Simulation summary

HfPt2Ga [P63/mmc], (11-20) in-plane biaxial strain of +1.5% by WC → DOS within ~0.2 eV of E_F 0.429 states/eV per atom
Mg10GdY [C2/m] by LDA → calculated band gap E_g 0.00 eV
PdAu2Sn4 [R-3m] by r²SCAN (remark: without LO-TO splitting) → ω_max(Γ) 171 cm^-1
CaTiPt2In [I-4m2] by OFR2 → formation enthalpy -0.76 eV per atom
Sr2HfS4 [Pbam], uniaxial [010] strain of +1% by GW (G0W0@HSE06) → calculated minimum direct band gap 2.976 eV
NaBrF2 [P63/mmc] by LDA → average high-frequency dielectric constant 2.488, n_∞ (orientational average) 1.577
alpha-VIr [Cmmm] by PBEsol+DMFT → max. long-lived d moment (PM state) 0.284 μ_B, instantaneous d-shell moment (maximum over sites) 1.840 μ_B, quasi-particle mass in units of the bare band mass 1.335
Sr2PtSe [R-3m] by r²SCAN → CBM effective mass 0.27 mₑ
Co7Cu [Fm-3m] by r²SCAN → crystal density 9.072 g/cm³, avg. NN distance r_NN 2.488 Å, a-axis lattice constant 7.038 Å, avg. NN distance at the Co site (12 neighbors) 2.488 Å
ferroelectric lithium niobate [R3c] by G0W0+BSE → lowest direct exciton binding energy 0.863 eV, first bright exciton energy E_X 4.628 eV, n at 589 nm including e–h interaction 2.280; vs experiment: refractive index = 2.286 (trigonal, at 633 nm)
YAuOS [Cmme] by HSE06 → calculated band gap E_g 1.15 eV
LaInSe2 [Pmn21] by LAK → harmonic mean of the directional hole effective masses 0.391 mₑ
SrAl2O4 (strontium aluminate) [Ama2] by PBEsol (remark: without LO-TO splitting) → ω_max(Γ) 903 cm^-1
Ta5NbRu2 [I4/mmm] by LDA (remark: doubtful: it includes the strain energy of another functional's geometry) → alloy formation enthalpy from the P4/mmm parent compounds Ta3Ru and Nb3Ru -7.796 meV atom⁻¹
HfTi2PtAu2Al3 [Amm2] by PBEsol → wavenumber of the lowest-lying optical phonon at the Brillouin zone centre (negative if imaginary) 85.87 cm^-1
AuInSb2 [P4/mmm] by MS2 (remark: doubtful) → mean magnitude of the group velocity on the Fermi surface 7.965 10⁵ m/s